Simulation summary

When Sn on the Cu sublattice at the coincidence-matched interface of Al-terminated θ-CuAl2(001) and bilayer graphene (most stable site, one solute atom per 1.08 nm², matched at 3:20 surface cells, rotated by 15°, graphene strained by 3.5% and -0.4%) is calculated with r²SCAN+rVV10 (remark: an idealized interface, with no sites tried inside the graphene), the nearest Al neighbor distance of the Sn solute is 2.69 angstrom, the nearest Cu neighbor distance of the Sn solute is 3.25 angstrom, the nearest C neighbor distance of the Sn solute is 3.52 angstrom and the Voronoi atomic volume of segregated Sn is 21.0 Å^3.